Simulation summary

Crystal  System  Theory  Remark  Result
reaction cod* + O* → cyclo[CCH2CH2CHCHCH2CH2CH]* + OH* on Rh(211)  cod: 1,5-cyclooctadiene  rev-vdW-DF2  not checked against measurements  energy of reaction with all species adsorbed separately -0.33 eV
surface reaction MoCl₄(ads) + Si(ads) → MoCl₃(ads) + SiCl(ads) on Mo(111)  -  r2SCAN+rVV10//rev-vdW-DF2  this method puts whole depositions too far uphill  energy of reaction with all species adsorbed separately -0.79 eV
the reaction HCl* → Cl* + H* on Si-terminated ZrSi2(021) (axes c < a < b)  -  rev-vdW-DF2  not checked against measurements  energy of reaction with all species adsorbed separately -2.00 eV
a-SiO₂ slab with 4.1 surface OH per nm²  reaction O-[C3H9Si]* + Hf(NEtMe)4 → O-Hf(NEtMe)3* + [C3H9Si]NEtMe (Hf(NEtMe)4 = tetrakis(ethylmethylamido)hafnium) at a full inhibitor layer of (dimethylamino)trimethylsilane (bound by SiMe3(NMe2) + H* → SiC3H9* + C2H7N; 2.8 per nm²), 1.45 nm² cell  r2SCAN+rVV10  not checked against measurements; one patch of a glass that a learned potential made; the slab has a lower form  ΔEr for forming the adsorbed products from the non-interacting reactants -0.16 eV; ΔEr for non-interacting reactants going to non-interacting products -0.23 eV
NiHCl(a) → NiCl(a) + H(a) on NiAl(110)-Al/Ni  -  RPBE//rev-vdW-DF2  this method puts whole depositions too far uphill  energy of reaction with all species adsorbed separately 0.11 eV
reaction dmbd* + O* → CH3C(CH)C(CH2)CH3* + OH* on Ru(0001)  dmbd: 2,3-dimethylbutadiene  optB88-vdW//rev-vdW-DF2  not checked against measurements  energy of reaction with all species adsorbed separately 0.32 eV
H₂O_ads + O_ads → 2 OH_ads on the (211) surface of iridium  -  r2SCAN+rVV10//rev-vdW-DF2  not checked against measurements  energy of reaction with all species adsorbed separately -0.52 eV
(111) surface of germanium with every outermost atom terminated by a single hydrogen atom  etch step (*Ge)GeH3 + H(g) → *Ge• + GeH4(g) (H• breaking the last Ge-Ge back bond; once the site has reacted with 2 H2), 1.25 nm² cell  RPBE//r2SCAN+rVV10  not checked against measurements; may include the relief of strain in an etched pit  ΣE(isolated products) − ΣE(isolated reactants) -2.34 eV; energy of the adsorbed products relative to the separated reactants -2.21 eV; desorption energy of the gas-phase product -0.13 eV
mono-H-terminated Si(111), one H per top-layer Si  etch step (*Si)GeI3 + I(g) → *Si• + GeI4(g) (I• breaking the last Ge-Si back bond, from the Ge side), 1.15 nm² cell  rev-vdW-DF2//r2SCAN+rVV10  not checked against measurements; without the halogen atom's spin-orbit coupling  energy change of reaction, separated reactants to products after desorption 0.04 eV
Mo(CO)* → Mo* + CO* on Si-terminated MoSi₂(112) in its tetragonal structure  -  RPBE//rev-vdW-DF2  this method puts whole depositions too far uphill  energy of reaction with all species adsorbed separately 1.33 eV
reaction AlH(N(CH3)2)* → Al(N(CH3)2)* + H* on Al-terminated Al3Ta(110)  -  RPBE//rev-vdW-DF2  this method puts whole depositions too far uphill  energy of reaction with all species adsorbed separately 0.75 eV
formation of C₂H₄* and H* from C₂H₅* on the Mo/N-terminated β-Mo₂N(001) slab  -  r2SCAN+rVV10//rev-vdW-DF2  not checked against measurements  energy of reaction with all species adsorbed separately -0.29 eV
AlH₂Cl(a) → AlHCl(a) + H(a) on IrAl(110)-Al/Ir  -  optB88-vdW//rev-vdW-DF2  this method puts whole depositions too far uphill; a bond is so stretched that an adsorbate may be little more than its pieces  energy of reaction with all species adsorbed separately -0.26 eV
reaction Ti(N(CH3)2)3* → Ti(N(CH3)2)2* + N(CH3)2* on Si-terminated C49-TiSi2(021) (axes a < c < b)  -  rev-vdW-DF2  this method puts whole depositions too far uphill  energy of reaction with all species adsorbed separately -0.64 eV
elementary step TaI₅(ads) + H(ads) → TaI₄(ads) + HI(ads) on the Si-terminated (101̄2) surface of TaSi₂  -  optB88-vdW//rev-vdW-DF2  this method puts whole depositions too far uphill  energy of reaction with all species adsorbed separately 0.33 eV
AlN(0001) with 0.75 ML NH₂ + 0.25 ML NH₃ on the surface Al atoms  reaction RuCpEt(CO)2 → Ru(C5H5)Et(CO)* + CO (RuCpEt(CO)2 = dicarbonyl(cyclopentadienyl)(ethyl)ruthenium), 1.00 nm² cell  rev-vdW-DF2//r2SCAN+rVV10  not checked against measurements; the polar slab has an unscreened field  ΔEr for forming the adsorbed products from the non-interacting reactants 1.20 eV; ΔEr for non-interacting reactants going to non-interacting products 1.38 eV; product desorption energy 0.18 eV
C₂H₄(a) → CH₂CH(a) + H(a) on CoSi(100)-Co/Si  -  r2SCAN+rVV10//rev-vdW-DF2  not checked against measurements; the slab's lower magnetic state isn't used  energy of reaction with all species adsorbed separately 0.09 eV
borosilicate glass with an atomic ratio B:Si = 4:15 (modeled as Si₃₀B₈O₇₂)  reaction Si-O + H2O → Si-OH + H-O of one molecule with one Si-O bond, mean over 3 typical bonds  r2SCAN+rVV10  this method missed its lab check on reaction energies; the glass is a bond-switching model  energy of reaction from the separated gas molecule and glass, negative when energetically favored 0.30 eV
bare W(110) surface  reaction TaCl5 → TaCl4* + Cl* at a full inhibitor layer of (dimethylamino)trimethylsilane (bound by SiMe3(NMe2) → SiC5H14N* + ½ H2; 2.0 per nm²), 1.48 nm² cell  r2SCAN+rVV10  not checked against measurements; the inhibitors move aside, over an unknown barrier  ΔEr for forming the adsorbed products from the non-interacting reactants -3.55 eV
bare TiN(100)  reaction MoOCl4 → MoOCl3* + Cl*, 1.16 nm² cell  r2SCAN+rVV10  not checked against measurements; other bonds change too  ΔEr for forming the adsorbed products from the non-interacting reactants -6.42 eV
dissociation of SiH₂Cl₂* into SiH₂Cl* and Cl* on the Si-terminated TiSi(210) surface (lattice parameters b < c < a)  -  optB88-vdW//rev-vdW-DF2  not checked against measurements  energy of reaction with all species adsorbed separately -0.39 eV
amorphous WO₃ slab with a surface OH density of 4.1 per nm², modeling the native oxide on tungsten  reaction RuCpEt(CO)2 → Ru(C5H5)(CO)2* + Et* (RuCpEt(CO)2 = dicarbonyl(cyclopentadienyl)(ethyl)ruthenium), 1.46 nm² cell  ωB97M-V//r2SCAN+rVV10  not checked against measurements; one patch of a glass that a learned potential made  ΔEr for forming the adsorbed products from the non-interacting reactants -0.21 eV
amorphous Si₃N₄ surface with 4.3 NH₂ nm⁻² and 4.3 NH nm⁻²  reaction Ru(tmm)(CO)3 → Ru(tmm)(CO)2* + CO (Ru(tmm)(CO)3 = tricarbonyl(trimethylenemethane)ruthenium) at a full inhibitor layer of HCOOH (bound by HCOOH + NH2* → CHO2* + NH3; 4.3 per nm²), less one molecule per cell,, 1.16 nm² cell  ωB97M-V//r2SCAN+rVV10  not checked against measurements; its edge-sharing tetrahedra may be unusually reactive; one patch of a glass that a learned potential made; the slab has a lower form  ΔEr for forming the adsorbed products from the non-interacting reactants 0.25 eV
SiClOCH(CH₂N(CH₃)₂)(CH₃)* → SiOCH(CH₂N(CH₃)₂)(CH₃)* + Cl* on the Si-terminated NiSi₂(111) surface  -  optB88-vdW//rev-vdW-DF2  not checked against measurements  energy of reaction with all species adsorbed separately -0.20 eV
the reaction NH3* + O* → NH2* + OH* on Al/Sc-terminated Al3Sc(111)  -  r2SCAN+rVV10//rev-vdW-DF2  not checked against measurements  energy of reaction with all species adsorbed separately 0.66 eV
Ta(NH)F₄_ads → Ta(HF)NF₃_ads on TaN(101̄1) (ε phase, N surface termination)  -  r2SCAN+rVV10//rev-vdW-DF2  this method puts whole depositions too far uphill  energy of reaction with all species adsorbed separately 1.35 eV
elementary step CH₃CH* → CH₃* + CH* on NiSi(111) with mixed Ni/Si termination  -  optB88-vdW//rev-vdW-DF2  not checked against measurements  energy of reaction with all species adsorbed separately -0.41 eV
a-HfO₂ slab with 6.7 surface OH per nm²  reaction O-H* + Hf(MeCp)2Me(OMe) → O-Hf(MeCp)2(OMe)* + CH4 (Hf(MeCp)2Me(OMe) = methoxo(methyl)bis(methylcyclopentadienyl)hafnium) at a full inhibitor layer of acetylacetone (enol) (bound by Hacac + OH* → C5H7O2* + H2O; 3.3 per nm²), less one molecule per cell,, 1.19 nm² cell  r2SCAN+rVV10  not checked against measurements; one patch of a glass that a learned potential made; the separated products may be too high  ΔEr for non-interacting reactants going to non-interacting products -0.99 eV
disordered RuO₂/Ru(0001) with 3.8 OH nm⁻², a stand-in for ruthenium's native oxide  reaction Ru(tmm)(CO)3 → Ru(tmm)(CO)2* + CO (Ru(tmm)(CO)3 = tricarbonyl(trimethylenemethane)ruthenium) at a full inhibitor layer of butanethiol (bound by BuSH + OH* → C4H9S* + H2O; 3.8 per nm²), less one molecule per cell,, 1.57 nm² cell  rev-vdW-DF2//r2SCAN+rVV10  not checked against measurements; its electronic state is in doubt; one patch of a glass that a learned potential made; the reference layer relaxed to a lower form  ΔEr for forming the adsorbed products from the non-interacting reactants 0.78 eV; ΔEr for non-interacting reactants going to non-interacting products 2.05 eV
H–O bond cleavage in adsorbed OH, leaving H* and O*, on Al₃Ti(110) with Al termination  -  optB88-vdW//rev-vdW-DF2  not checked against measurements  energy of reaction with all species adsorbed separately -0.81 eV
*CH₃C(O)₂N → *CH₃C(O)N + *O over Cu(111)  -  rev-vdW-DF2  not checked against measurements  energy of reaction with all species adsorbed separately -1.30 eV
a-Al₂O₃ slab with 7.2 surface OH per nm²  reaction [C2H3O2]* + MoCp2H2 → H* + [C2H3O2]MoH(C5H5)2* (MoCp2H2 = bis(cyclopentadienyl)dihydridomolybdenum) at a full inhibitor layer of acetic acid (bound by AcOH + OH* → C2H3O2* + H2O; 5.4 per nm²), 1.11 nm² cell  rev-vdW-DF2//r2SCAN+rVV10  not checked against measurements; one patch of a glass that a learned potential made; other bonds change too; the reference layer relaxed to a lower form; the slab has a lower form  ΔEr for forming the adsorbed products from the non-interacting reactants 1.45 eV